Computed values

Compound & Space group & Functional & μ$_e$ in the photovoltaic cell [cm²/Vs] & μ$_h$ in the photovoltaic cell [cm²/Vs] \\
\hline
monoclinic Ag2 Ga1 In1 Se2 Te2 & #5 & AMSET (on r2SCAN's bands) & 1136.9 & 56.6 \\
orthorhombic O16 Sn7 Ti1 & #71 & AMSET (on r2SCAN's bands) & 219.1 & 15.9 \\